## hexagonal NbWCo$_6$ [No. 187], neutral C at an interstitial site (C$_{i}$), 24-atom cell
PBEsol results
density of electronic states g(E) within roughly 0.4 eV on either side of the Fermi level: 0.793 states/eV per atom
degree of spin polarisation around E$_F$: -7.06 %
total spin magnetic moment of the cell: 3.827 μ_B
maximum local spin moment: 0.303 μ_B

## hexagonal HfRh$_6$Ge$_3$P [No. 187]
HSE06 results
density of electronic states g(E) within roughly 0.4 eV on either side of the Fermi level: 0.324 states/eV per atom

## cubic Li$_3$SrNb$_4$O$_{12}$ [No. 204], N replacing O (N$_{O}$), 1 in 24
r2SCAN+D3(BJ)-ATM results
density of electronic states g(E) within roughly 0.4 eV on either side of the Fermi level: 0.111 states/eV per atom

## orthorhombic Pd$_2$Au$_3$In [No. 70]
PBEsol results
density of electronic states g(E) within roughly 0.4 eV on either side of the Fermi level: 0.342 states/eV per atom

## orthorhombic RuB$_2$, Ti replacing Ru (Ti$_{Ru}$), 1 in 8
AM05 results
density of electronic states g(E) within roughly 0.4 eV on either side of the Fermi level: 0.243 states/eV per atom

## tetragonal Mg$_2$PdBi [No. 123], Li replacing Mg (Li$_{Mg}$), 1 in 16
vdW-DF-cx results
density of electronic states g(E) within roughly 0.4 eV on either side of the Fermi level: 0.340 states/eV per atom

## rhombohedral Ti$_3$Co$_4$Zn [No. 166]
r²SCAN results
density of electronic states g(E) within roughly 0.4 eV on either side of the Fermi level: 0.410 states/eV per atom
degree of spin polarisation around E$_F$: 59.29 %
maximum local spin moment: 1.136 μ_B

## Y2BiO2 [I4/mmm]
PBEsol results
density of electronic states g(E) within roughly 0.4 eV on either side of the Fermi level: 0.137 states/eV per atom

## pyrite-type IrO$_2$, As replacing O (As$_{O}$), 1 in 16
HSE06 results
density of electronic states g(E) within roughly 0.4 eV on either side of the Fermi level: 0.411 states/eV per atom

## hexagonal Sc$_2$Co$_3$Pt [No. 194], neutral Sc-site vacancy (V$_{Sc}$), 36-atom cell
HISS results
density of electronic states g(E) within roughly 0.4 eV on either side of the Fermi level: 0.348 states/eV per atom
degree of spin polarisation around E$_F$: -8.69 %
total spin magnetic moment of the cell: 23.95 μ_B
maximum local spin moment: 1.955 μ_B

## monoclinic Pt$_5$PdSe$_{12}$ [No. 12], Br replacing Se (Br$_{Se}$) (site 4 of 4), 1 in 24
r2SCAN+D3(BJ) results
density of electronic states g(E) within roughly 0.4 eV on either side of the Fermi level: 0.187 states/eV per atom

## tetragonal Ag$_{23}$AuSn$_8$ [No. 123]
HSE06 results
remark: doubtful
density of electronic states g(E) within roughly 0.4 eV on either side of the Fermi level: 0.249 states/eV per atom

## YCu2Zn [Pnma]
MVS results
density of electronic states g(E) within roughly 0.4 eV on either side of the Fermi level: 0.486 states/eV per atom

## Ba2RuFeO6 [Fm-3m], Mn substituting for Fe, 1 in 4
r²SCAN results
remark: not the ground state
density of electronic states g(E) within roughly 0.4 eV on either side of the Fermi level: 0.153 states/eV per atom
degree of spin polarisation around E$_F$: 8.05 %
total spin magnetic moment of the cell: 30.14 μ_B
maximum local spin moment: 4.001 μ_B

## SnGe4 [I41/a]
OFR2 results
density of electronic states g(E) within roughly 0.4 eV on either side of the Fermi level: 0.036 states/eV per atom

## orthorhombic V$_2$B$_3$ [No. 63]
LDA results
density of electronic states g(E) within roughly 0.4 eV on either side of the Fermi level: 0.400 states/eV per atom